Calculated properties

NaGe<sub>2</sub>N<sub>3</sub> (Cmc2<sub>1</sub>, orthorhombic) | PBE | heat of formation: -0.18 eV atom⁻¹
Rb<sub>2</sub>Na<sub>3</sub>(N<sub>3</sub>)<sub>5</sub> (P-1, triclinic) | PBEsol | heat of formation: -0.16 eV atom⁻¹
NiV<sub>2</sub>N<sub>2</sub> (I4/mmm, tetragonal) | r²SCAN | heat of formation: -0.91 eV atom⁻¹
MgFeF<sub>6</sub> (C2, monoclinic) | r²SCAN+U | heat of formation: -2.67 eV atom⁻¹
SrZn<sub>5</sub>P<sub>4</sub> (I-4m2, tetragonal) | LAK | heat of formation: -0.51 eV atom⁻¹
NaCuMnSe<sub>2</sub> (P6<sub>3</sub>mc, hexagonal) | r²SCAN | heat of formation: -0.84 eV atom⁻¹
hexagonal nickel selenide | r²SCAN+rVV10 | heat of formation: -0.36 eV atom⁻¹; vs experiment: NiSe (phase not stated): formation enthalpy = -14.1 kcal/mol (298 K)
La2Mn7O10 (I-4m2) | r²SCAN+U | heat of formation: -2.33 eV atom⁻¹
BaPb<sub>2</sub>I<sub>6</sub> (R-3, rhombohedral) | vdW-DF-cx | heat of formation: -0.99 eV atom⁻¹
Pa(BH<sub>4</sub>)<sub>4</sub> (I-42m, tetragonal) | r²SCAN+rVV10 | heat of formation: -0.17 eV atom⁻¹
ScPt (P6<sub>3</sub>/mmc, hexagonal) | PBE | heat of formation: -0.97 eV atom⁻¹; vs experiment: ScPt (phase not stated): formation enthalpy = -209.6 kJ/mol (298 K, high temperature calorimetry)
lithium metaborate (R-3, rhombohedral) | r²SCAN | heat of formation: -2.50 eV atom⁻¹; vs experiment: LiBO2 (P21/c): formation enthalpy = -1032.2 kJ/mol (298.15 K)
NaSiBO<sub>4</sub> (P6<sub>3</sub>, hexagonal) | r²SCAN | heat of formation: -2.70 eV atom⁻¹
Cs<sub>2</sub>Tl<sub>3</sub>I<sub>7</sub> (P4/mmm, tetragonal) | r²SCAN+rVV10 | heat of formation: -0.94 eV atom⁻¹
manganese aluminum germanide (P4/nmm, tetragonal) | PBE | heat of formation: -0.14 eV atom⁻¹
CaMnF<sub>3</sub> (Pm-3m, cubic) | r²SCAN+U | heat of formation: -2.84 eV atom⁻¹
RbAuF4 (P4/mbm) | r²SCAN | heat of formation: -1.95 eV atom⁻¹
K<sub>2</sub>ZnO<sub>2</sub> (Ibam, orthorhombic) | PBE | heat of formation: -1.30 eV atom⁻¹
Ti<sub>8</sub>O<sub>11</sub> (C2/m, monoclinic) | r²SCAN+U | heat of formation: -2.99 eV atom⁻¹
ZrFe<sub>2</sub>P<sub>2</sub> (Pnma, orthorhombic), non-spin-polarized | r²SCAN | heat of formation: -0.82 eV atom⁻¹
CoTeI (P3m1, trigonal) | r²SCAN+rVV10 | heat of formation: -0.11 eV atom⁻¹
Sm3TlC (Pm-3m) | r²SCAN | heat of formation: -0.50 eV atom⁻¹
Li8AlAs (R-3m) | PBE | heat of formation: -0.29 eV atom⁻¹
strontium hexafluorosilicate (R-3, rhombohedral) | r²SCAN | heat of formation: -3.81 eV atom⁻¹
Co<sub>2</sub>TeO<sub>6</sub> (P2<sub>1</sub>2<sub>1</sub>2, orthorhombic) | r²SCAN | heat of formation: -1.13 eV atom⁻¹
tetragonal FeV<sub>2</sub>O<sub>4</sub> | r²SCAN | heat of formation: -2.25 eV atom⁻¹
NaZnSi<sub>3</sub> (I4mm, tetragonal) | r²SCAN | heat of formation: 0.10 eV atom⁻¹
YAsSe (Pnma, orthorhombic) | r²SCAN | heat of formation: -1.66 eV atom⁻¹
Lu<sub>2</sub>MoO<sub>4</sub>(SeO<sub>3</sub>)<sub>2</sub> (P-1, triclinic) | r²SCAN | heat of formation: -2.27 eV atom⁻¹
Na2Zn2O3 (P21/c) | r²SCAN | heat of formation: -1.58 eV atom⁻¹
ordered Rb₀.₂K₀.₈Cl (Pmmm) | r²SCAN+rVV10 | heat of formation: -2.24 eV atom⁻¹
Ba<sub>3</sub>Lu<sub>4</sub>O<sub>9</sub> (R32, rhombohedral) | r²SCAN | heat of formation: -3.48 eV atom⁻¹